First-principles data

WMoO6 in P4mm, V substituting for W, 1 in 4
functional: vdW-DF-C09
remark: doubtful: it includes the strain energy of another functional's geometry
energy of substitution: 1.2 eV

CdMgBr2I2 in Pmm2, orthorhombic, Te replacing I (Te_I) (next to 2 Cd), 1 in every 8 substituted
functional: r2SCAN+D3(BJ)
remark: doubtful: it includes the strain energy of another functional's geometry
energy of substitution: 1.8 eV

Ga2AlAsSb2 in P2_1, monoclinic, In replacing Ga (In_Ga) (next to 4 Sb), 1 in every 8 substituted
functional: PET-MAD-S 1.6 (machine-learned potential)
energy of substitution: 0.2 eV

pyrite-type PtAs2, Rh replacing Pt (Rh_Pt), 1 in every 8 substituted
functional: DFT-PBE
energy of substitution: 0.3 eV

gallium aluminum arsenide GaAlAs2 in P-4m2, tetragonal, Si replacing Al (Si_Al), 1-in-8 doping, with +2% equibiaxial strain parallel to (001)
functional: DFT (r2SCAN)
remark: doubtful: it includes the strain energy of another functional's geometry
energy of substitution: 2.2 eV

indium gallium nitride InGa2N3 in I-4m2, tetragonal, Sn replacing Ga (Sn_Ga), (001) biaxial strain ε∥ = +2% (ordered-cell indexing), 1 of 10 sublattice sites
functional: PET-OMAD-S (machine-learned potential)
energy of substitution: 1.2 eV

lead hafnium titanium oxide Pb2HfTiO6 in P4mm, tetragonal, Sb replacing Pb (Sb_Pb), 1 in every 8 substituted
functional: PET-OMat-S+D3(BJ) (machine-learned potential)
energy of substitution: 0.8 eV

cesium silver aluminum chloride Cs2AgAlCl6 in Fm-3m, cubic, Sn replacing Al (Sn_Al), 1 in every 4 substituted
functional: r2SCAN+D3(BJ)-ATM
remark: doubtful: it includes the strain energy of another functional's geometry
energy of substitution: 2.7 eV

WNbS2Se2 in P3m1, trigonal, Cr replacing Nb (Cr_Nb), 1 in every 4 substituted
functional: PBE+D3(BJ)
energy of substitution: 1.1 eV

tungsten nitride WN in P6_3/mmc, hexagonal, Nb replacing W (Nb_W) (site 2 of 2), 1 in every 16 substituted
functional: DFT (r2SCAN)
remark: doubtful
energy of substitution: -2.2 eV

InAlP2 in P1, Sn substituting for Al (site 4 of 4), 1 in 8
functional: PET-OMat-S+D3(BJ) (machine-learned potential)
energy of substitution: 1.3 eV

In3Ga5N8 in P3m1, Al substituting for Ga (site 3 of 5), 1 in 15
functional: PET-OMat-S (machine-learned potential)
energy of substitution: -1.8 eV

LuNi2B2C in I4/mmm, Ag substituting for Ni, 1 in 10
functional: SevenNet-0 (machine-learned potential)
energy of substitution: 1.7 eV

Hf3Zr4N7 in P-1, F substituting for N (next to 6 Zr), 1 in 14
functional: SevenNet-l3i5 (machine-learned potential)
energy of substitution: -0.2 eV

tantalum molybdenum selenide TaMoSe4 in P-6m2, hexagonal, Bi replacing Se (Bi_Se) (next to 3 Ta), 1 in every 16 substituted
functional: PBE+D3(BJ)
energy of substitution: 1.7 eV

strontium hafnium titanium oxide Sr2HfTiO6 in I4/m, tetragonal, Pb replacing Sr (Pb_Sr), 1 in every 6 substituted
functional: SevenNet-l3i5 (machine-learned potential)
energy of substitution: 4.2 eV